Computed values

We ran r2SCAN on the complex formed by a magnesium substitutional on hafnium and the oxygen vacancy in monoclinic HfO2 (P2_1/c, No. 14) and found that its metastable transition level above valence band (+1/0) is 0.07 eV.